DFT (r2SCAN) gives tetragonal Co4Rh (space group I4/m, tetragonal) ((001) plane strained biaxially by +2%) a softest optical mode frequency at q = 0 (negative if unstable) of 170.6 cm⁻¹.
DFT (r2SCAN) predicts that Mg3NF3 (space group Pm-3m) has a G_VRH of 94.63 GPa, an E_Hill of 226.0 GPa, an elastic constant C11 of 244.2 GPa, an elastic constant C12 of 62.64 GPa and an elastic constant C44 of 97.27 GPa.
r2SCAN-L predicts that trigonal PtS2Se2Zr (space group P3m1, trigonal) has a calculated VBM–CBM gap of 0.4 eV.
DFT (r2SCAN) gives monoclinic Ge2SSe2Sn2Te (space group Cm, monoclinic) (remark: doubtful: it includes the strain energy of another functional's geometry) an excess enthalpy over a mechanical mixture of Cm GeSnSSe and Cm GeSnTeSe of 20.73 meV per atom.
hybrid DFT (HSE06) predicts that rhombohedral lead zirconium oxide (space group R-3, rhombohedral) (remark: doubtful: it relaxed to a cell whose proportions differ from the given one's by over 8%) has a calculated min. direct gap of 4.919 eV.
rev-vdW-DF2 gives Bi3AsTe6 (space group R3m) (remark: doubtful: the gap is so narrow that the bands may be inverted) a hole effective mass m_h* harmonically averaged over directions of 0.136 m₀.
hybrid DFT (HSE06) gives tetragonal GeHfV (space group P4/nmm, tetragonal) a V/N of 16 Å³/atom.
DFT-PBEsol gives rhombohedral Mg5SSeTe3 (space group R3m, rhombohedral) (under uniaxial strain of +1.6% in the [0001] direction, other dimensions fixed) a softest optical mode frequency at q = 0 (negative if unstable) of 26.69 cm⁻¹, a direction-averaged optical dielectric constant of 5.279, a n_avg (long-wavelength limit, mean over directions) of 2.298 and a birefringence n_∥ − n_⊥ relative to the optic axis of -0.005.
DFT (r2SCAN) gives hexagonal B4CaNb (space group P6/mmm, hexagonal) a V/N of 10 Å³/atom.
r2SCAN+rVV10 gives monoclinic Cu2MgSSe3Sn (space group Cm, monoclinic) a hole effective mass m_h* harmonically averaged over directions of 0.258 m₀.
SOGGA predicts that Cu5SbTe2 (space group I4/mmm) has a DOS within ~0.2 eV of E_F of 0.402 states/eV per atom.
SCAN gives monoclinic AsGa4In2N4Sb (space group C2, monoclinic) a DOS within ~0.4 eV of E_F of 0.203 states/eV per atom.
DFT (r2SCAN) gives orthorhombic hafnium zirconate (space group Cmmm, orthorhombic) ((100) plane strained biaxially by +0.5%) a ΔE vs. the undeformed cell of 0.994 meV per atom and an average in-plane stress (tensile positive) of 2.821 GPa.
hybrid DFT (HSE06) gives monoclinic K2O5S2 (space group P2_1/m, monoclinic) ((001) plane strained biaxially by -1.5%) a calculated min. direct gap of 4.970 eV, a ΔE vs. the undeformed cell of 1.182 meV per atom and an average in-plane stress (tensile positive) of -0.656 GPa.
DFT-PBEsol gives trigonal Mg2S4SeTeZn4 (space group P3, trigonal) a formation energy from the elements of -0.9 eV per atom.
PET-OMat-S (machine-learned potential) gives tetragonal AuGaSe2 (space group I-42d, tetragonal) a V/N of 26 Å³/atom.
hybrid DFT (HSE06) gives orthorhombic Mo2PSb (space group Pmn2_1, orthorhombic) a DOS within ~0.2 eV of E_F of 0.317 states/eV per atom.
hybrid DFT (HSE06) gives orthorhombic IrO4Pd (space group Cmmm, orthorhombic) a longitudinal wave velocity of the polycrystalline aggregate of 6.444 km/s, a S-wave velocity of the polycrystalline material of 3.213 km/s and an elastic-constant Debye temperature T_D of 489.7 K.
DFT-PBEsol predicts that cubic La7Zn (space group Fm-3m, cubic) has a V/N of 31 Å³/atom.
HSE03 gives orthorhombic Bi4O4Se3 (space group Amm2, orthorhombic) an electron band mass of 0.43 m₀.
r2SCAN+rVV10 gives trigonal MoSeTe3Ti (space group P3m1, trigonal) a formation energy from the elements of -0.6 eV per atom.
DFT (r2SCAN) predicts that monoclinic AlGa3NSb3 (space group Pm, monoclinic) has a formation energy from the elements of -0.1 eV per atom.
DFT (LDA) predicts that Ti4S5Te3 (space group P3m1) (-1.2% uniaxial strain along [11-20]) has a DOS within ~0.4 eV of E_F of 0.524 states/eV per atom, a ΔE vs. the undeformed cell of 0.686 meV per atom and a σ_uniaxial (tensile > 0) of -0.850 GPa.
BEEF-vdW gives cubic AlHfIrMg (space group F-43m, cubic) (remark: without LO-TO splitting) a highest-frequency Γ mode without LO–TO splitting of 333 cm⁻¹.
DFT (r2SCAN) gives monoclinic Cu3O2Tl (space group P2, monoclinic) a hole effective mass m_h* harmonically averaged over directions of 1.409 m₀.
LDA+SOC gives AlTe (space group Fm-3m) (-0.75% uniaxial strain along [001]) a calculated VBM–CBM gap of 0.0 eV.
hybrid DFT (HSE06) predicts that cubic BaMoO6SrZn (space group F-43m, cubic) has a softest optical mode frequency at q = 0 (negative if unstable) of -71.18 cm⁻¹.
hybrid DFT (HSE06) predicts that rhombohedral As2GaIn (space group R3m, rhombohedral) (cell parameters taken from InGaP2) has a calculated VBM–CBM gap of 1.1 eV. Experiment gives Ga0.5In0.5As (alloy) a band gap of 0.8 eV (polycrystal, 100 K, direct, n = 5e16 to 2.5e18 cm-3, photoconductivity).
PET-MAD-S 1.6+D3(BJ) (machine-learned potential) gives tetragonal Hg3MgSe4 (space group I-42m, tetragonal) an elastic constant C44 of 20.17 GPa, an isotropic Poisson ratio (VRH) of 0.377, a longitudinal wave velocity of the polycrystalline aggregate of 3.101 km/s, a S-wave velocity of the polycrystalline material of 1.379 km/s and an elastic-constant Debye temperature T_D of 151.9 K.
MACE-MPA-0 (machine-learned potential) predicts that orthorhombic CuMoRhW (space group Pmmm, orthorhombic) has a formation energy from the elements of 0.1 eV per atom.
hybrid DFT (HSE06) predicts that trigonal Pb3S2Se (space group P-3m1, trigonal) has a calculated VBM–CBM gap of 0.8 eV.
PET-MAD-S 1.6 (machine-learned potential) predicts that BaAgInSn2 (space group Imm2) (remark: without LO-TO splitting) has a highest-frequency Γ mode without LO–TO splitting of 157 cm⁻¹.